DFT results

| Compound | Symmetry | System | Theory | Remark | Result | experiment |
|---|---|---|---|---|---|---|
| Fe2Pt2Ni3 | Cmmm | +0.5% uniaxial strain along [100] | PET-OMat-S (machine-learned potential) | - | V/N 12.4 Å³ per atom | - |
| beta-Co | - | -3% strain along [001], no Poisson relaxation | LDA | doubtful | strain energy Es 11.33 meV per atom | - |
| tetragonal NiPtAl2 | P4/mmm | - | vdW-DF | - | DOS near EF (about ±0.2 eV) 0.429 states/eV per atom; mean Fermi speed 6.618 10⁵ m/s | - |
| Cu2ZnGeTe4 | Aem2 | - | PBEsol | - | formation energy -0.10 eV/atom | - |
| trigonal ordered PbSe0.8Te0.2 | P3m1 | - | SevenNet-l3i5 (machine-learned potential) | - | V/N 38.6 Å³ per atom | - |
| trigonal Pt5SSe8Te | P3m1 | - | r²SCAN+D3(BJ) | - | a-axis lattice constant 3.745 angstrom; lattice constant c 26.00 angstrom; calculated density 9.292 g cm⁻³; mean nearest-neighbor separation 2.517 angstrom | - |
| triclinic BaSi7P10 | P1 | ε_biax = +0.8% in the (001) plane | PBEsol | - | CBM effective mass 0.33 m_0 | - |
| trigonal Sc3UCo6Ge2 | P3m1 | ε_biax = +3% in the (0001) plane | HISS | - | computed Eg 0.00 eV | - |
| monoclinic V10Ru | C2/m | - | PBEsol | - | bulk modulus B0 213 GPa | - |
| monoclinic Zn4Sn3SiAs8 | C2 | - | PET-OMAD-S (machine-learned potential) | - | V/N 24.1 Å³ per atom | - |
| tetragonal MgPb2ZnS4 | I-4 | at a pressure of 2 GPa | PET-OMAD-S (machine-learned potential) | - | V/N 22.2 Å³ per atom | - |
| PInO3 | Pnma | - | Hartree-Fock | - | computed Eg 10.61 eV | - |
| trigonal ordered Hf0.75Ti0.25P | P3m1 | - | PBEsol | - | DOS near EF (about ±0.2 eV) 0.276 states/eV per atom; structural energy difference relative to the P-6m2 form -0.53 meV per atom | - |
| hexagonal Zr6GeBi2 | P-62m | ordered, space group P-62m, 42% unlike pairs | r²SCAN | - | V/N 22.8 Å³ per atom | - |
| tetragonal La2Ga2In2O | I4/mmm | - | HSE06 | doubtful: the average over energy may be far from the value at the Fermi level itself, and can even change the other way | DOS near EF (about ±0.2 eV) 0.467 states/eV per atom | - |
| monoclinic In2Ge2O7 | C2/m | at a pressure of 9 GPa | HSE06 | - | computed Eg 4.27 eV | In2Ge2O7 (C2/m) at ambient pressure: band gap 4.43 eV |
| Ru5NiAl6 | Cmmm | - | PBEsol | - | formation energy -0.67 eV/atom | - |
| tetragonal IrTi4Al5 | P4/mmm | - | PBEsol | - | DOS near EF (about ±0.2 eV) 0.814 states/eV per atom; VRH shear modulus G 79.71 GPa; Hill Young's modulus EH 199.4 GPa; elastic stiffness c11 245.8 GPa; elastic stiffness c12 66.56 GPa; elastic stiffness c13 102.0 GPa | - |
| Ti5ZnSn2 | I4/mmm | - | r²SCAN | - | calculated density 6.348 g cm⁻³; mean nearest-neighbor separation 2.860 angstrom; a-axis lattice constant 4.145 angstrom; lattice constant c 16.51 angstrom; mean bond length between the Sn site and its 12 nearest neighbours 2.987 angstrom | - |
| tetragonal AuAl3In2Se8 | P-4 | - | r²SCAN | - | photon energy at which the absorption coefficient reaches 10 μm⁻¹ 2.776 eV; reflectance at 589 nm 23.25 %; 589 nm refractive index 2.850; extinction coefficient k at 589 nm 0.181; 193 nm refractive index 2.411; extinction coefficient k at 193 nm 1.912 | - |
| Cu2RhCo4Ni | P4/mmm | - | r²SCAN+SOC | - | net magnetic moment μ 1.15 μB per atom | - |
| trigonal CsPdO6Br | P312 | ε_biax = +0.75% in the (11-20) plane | PBEsol | - | strain energy Es 0.475 meV per atom; mean biaxial stress (tension positive) 0.718 GPa | - |
| monoclinic Tl3AsSeS2 | Cm | - | rev-vdW-DF2 | - | formation energy -0.36 eV/atom | - |
| CaAg6Sb2 | P4/mmm | - | MACE-MPA-0 (machine-learned potential) | - | elastic stiffness c44 3.87 GPa; VRH Poisson's ratio 0.430; longitudinal sound velocity vl (polycrystalline) 2.943 km s⁻¹; shear sound speed (polycrystalline) 1.032 km s⁻¹; θD from the mean sound velocity 124.3 K | - |